Computed values

[GGA-PBEsol] TaW3Ag [Cm], at 2.5 GPa: density of states within about 0.2 eV of the Fermi level = 0.626 states/eV per atom
[GGA-PBE] SnSi7C8 [R3m], +1% biaxial strain in the (0001) plane: strain normal to the (0001) plane = -0.214 %